Computed values

PET-MAD-S 1.6 (machine-learned potential) gives the (11-20) surface of CaRuGa2 [R-3m] (6.3 Å film) a surface energy σ of 1.36 J m-2. LDA gives substitutional lanthanum on the plutonium site in NaCl-type PuBi (substituted fraction x = 1/16) an electronic DOS in a window of about ±0.4 eV centered on the Fermi energy of 3.813 states/eV per atom, a spin polarisation near the Fermi level of 92.73 %, a total spin moment per cell of 75.95 μB and a largest on-site spin moment of 4.934 μB. r²SCAN predicts that substitutional zirconium on the yttrium site (next to 3 As and 3 Te) in Y3AsTe2 [P-3m1] (substituted fraction x = 1/12) has an electronic DOS in a window of about ±0.4 eV centered on the Fermi energy of 0.506 states/eV per atom. GGA-PBEsol gives a (010) thin film of Ba2YS3 (thickness ≈ 13 Å, indices referred to the ordered cell) an electronic DOS in a window of about ±0.2 eV centered on the Fermi energy of 0.400 states/eV per atom. r²SCAN+D3(BJ)-ATM predicts that neutral hydrogen at an interstitial site in Cs2TiP2 [Ibam] (30-atom supercell) has a total spin moment per cell of 1 μB and a largest on-site spin moment of 0.436 μB. N12-SX predicts that the (100) surface of BaGaAl [P4/nmm] (8.9 Å film) (remark: doubtful: it includes the strain energy of another functional's geometry) has a surface energy σ of 0.84 J m-2. SevenNet-l3i5 (machine-learned potential) gives the (100) surface of SrPdNiSb2 [P4/nmm] (thickness t = 9.0 Å) a surface energy σ of 0.48 J m-2. r²SCAN gives RbCaVCl6 [P312] an a-axis lattice constant of 6.725 angstrom and a unit-cell parameter c of 7.134 angstrom. GGA-PBEsol predicts that the (010) surface of In3Al2NP4 [Cm] (thickness t = 5.9 Å) has a surface energy σ of 0.88 J m-2. HISS gives the (010) surface of InGaAlP3 [Cc] (thickness t = 5.9 Å) a CBM depth below vacuum of 4.43 eV. PET-OMat-S+D3(BJ) (machine-learned potential) gives Nb3TeI7 [P3m1] a volume per atom of 31.5 Å^3/atom. GGA-PBEsol predicts that a neutral Sn vacancy in rock-salt SnAs [Fm-3m] (32-atom cell) has an electronic DOS in a window of about ±0.4 eV centered on the Fermi energy of 0.410 states/eV per atom.